## NbSe2ICl (P-1), neutral Se vacancy (site 2 of 2), 30-atom cell, from the pure elements
LDA results
remark: doubtful: it includes the strain energy of another functional's geometry
ΔEf: 0.77 eV

## AuIn2Na3 (Fd-3m), neutral point defect In_Au, 24-atom cell, μi = μi(pure element)
LDA results
remark: doubtful: it includes the strain energy of another functional's geometry
ΔEf: 0.54 eV

## AlGa3NP3 (R3m), neutral point defect v_Ga (next to 1 Ga and 3 N), 32-atom cell, μi = μi(pure element)
r²SCAN results
ΔEf: 1.67 eV

## Al2In2N5Sc (Cm), neutral point defect v_Al (site 2 of 2), 30-atom cell, μi = μi(pure element)
HSE results
remark: doubtful: it includes the strain energy of another functional's geometry
ΔEf: 8.27 eV

## Al2Cl8Ti (C2/c), neutral point defect Al_Ti, 44-atom cell, μi = μi(pure element)
HSE06+D3(BJ) results
remark: doubtful: it includes the strain energy of another functional's geometry
ΔEf: 2.69 eV

## ordered Si0.5Sn0.5 (Pmm2), neutral point defect v_Si (site 3 of 6), 24-atom supercell, Si-rich conditions
HSE results
remark: doubtful: it includes the strain energy of another functional's geometry
ΔEf: 1.04 eV

## ordered Hf0.25Zr0.75P (Pm-3m), neutral point defect C_i, 32-atom cell, μi = μi(pure element)
HSE results
remark: doubtful: it includes the strain energy of another functional's geometry
ΔEf: 3.31 eV

## AgLa2Mg4Rh (Amm2), neutral point defect v_La (17-fold site), 32-atom cell, μi = μi(pure element)
GGA-PBEsol results
ΔEf: 2.63 eV

## SnSi2Ge3 (Pm), neutral O interstitial, 24-atom cell, from the pure elements
r²SCAN results
remark: doubtful: it includes the strain energy of another functional's geometry
ΔEf: -2.48 eV

## ordered Mg0.4Zn0.6Te (I-4m2), neutral point defect v_Zn (site 1 of 2), 30-atom cell, μi = μi(pure element)
HSE results
remark: doubtful: it includes the strain energy of another functional's geometry
ΔEf: 3.66 eV

## P2Pd5Sr2 (P4/mmm), neutral point defect v_Pd (12-fold site), 36-atom cell, μi = μi(pure element)
PET-OMAD-S (machine-learned potential) results
ΔEf: 1.00 eV

## Cs2GeSe4 (P-1), neutral point defect Xe_i, 28-atom cell, μi = μi(pure element)
PET-OMAD-S+D3(BJ) (machine-learned potential) results
ΔEf: 1.69 eV

## Ge3SrZn4 (P4/mmm), neutral point defect Zn_i, 32-atom cell, μi = μi(pure element)
AM05 results
remark: doubtful: it includes the strain energy of another functional's geometry
ΔEf: 0.68 eV

## Ag2GaAl6 (C2/m), neutral O interstitial, 27-atom cell, from the pure elements
HSE results
remark: doubtful: it includes the strain energy of another functional's geometry
ΔEf: -3.34 eV

## Cs2NaWF6 (Fm-3m), neutral Cs vacancy, 30-atom cell, from the pure elements
PET-MAD-S 1.6 (machine-learned potential) results
ΔEf: 1.43 eV

## In4Ga2Se5S (P3m1), neutral In vacancy (site 3 of 4), 36-atom cell, from the pure elements
r²SCAN+D3(BJ) results
remark: doubtful
ΔEf: 2.97 eV

## Sr2MgGa7 (P-4m2), neutral Ga vacancy (site 4 of 5), 30-atom cell, from the pure elements
r²SCAN-L results
remark: doubtful: it includes the strain energy of another functional's geometry
ΔEf: 1.07 eV

## In4GaB2As7 (Imm2), neutral In vacancy (site 1 of 2), 28-atom cell, from the pure elements
LDA results
remark: doubtful: it includes the strain energy of another functional's geometry
ΔEf: 2.64 eV

## Cd8Se7Te (Pm), neutral Te-on-Se antisite (site 2 of 5), 32-atom cell, from the pure elements
r²SCAN+SOC results
remark: doubtful: it includes the strain energy of another functional's geometry
ΔEf: 0.44 eV

## InMgSc2 (Pmmm), neutral point defect Mg_i, 32-atom cell, μi = μi(pure element)
HSE results
remark: doubtful: it includes the strain energy of another functional's geometry
ΔEf: 3.03 eV

## TiNbRu2 (P4/mmm), neutral Ti-on-Nb antisite, 32-atom cell, from the pure elements
MS-B86bl results
remark: doubtful: it includes the strain energy of another functional's geometry
ΔEf: -1.23 eV

## Ge2Ni2PdRh (P4mm), neutral point defect Pd_Ge (next to 4 Ni, 4 Pd and 1 Rh), 24-atom cell, μi = μi(pure element)
HSE results
remark: doubtful: it includes the strain energy of another functional's geometry
ΔEf: 3.62 eV

## RuSb2Y6 (P-62m), neutral point defect v_Y (12-fold site), 27-atom cell, μi = μi(pure element)
GGA-PBEsol results
ΔEf: 2.23 eV

## Hf3ZrN2 (P-3m1), neutral Zr interstitial, 36-atom cell, from the pure elements
r²SCAN+SOC results
remark: doubtful: it includes the strain energy of another functional's geometry
ΔEf: 6.32 eV